Simulation summary

Compound & Case & Method & Ag self-force constant along the softest principal axis [eV/Å²] & on-site force constant of Ag along the intermediate principal axis [eV/Å²] & on-site force constant of Ag along the stiffest direction [eV/Å²] \\
\hline
zincite (zinc(II) oxide) & Ag_Zn, charge -1 & HSE06 hybrid DFT & 4.2 & 4.2 & 4.5 \\